With r2SCAN with HSE06 band edges, we obtain for a boron monovacancy in Sr7HfB6O18 (R-3, #148) (remark: further charges may be stable) a luminescence band width at 300 K for capture of a hole by the defect with charge -3 of 0.63 eV. Calculations on hafnium at the magnesium position in Zn7MgSe8 (F-43m, #216) with HSE06 (remark: further charges may be stable) yield a luminescence band width at 300 K for capture of a hole by the defect with charge +1 of 0.29 eV.